DFT results

r2SCAN predicts that LiBa2EuCu4O8 (Amm2) has a theoretical band gap of 0.00 eV.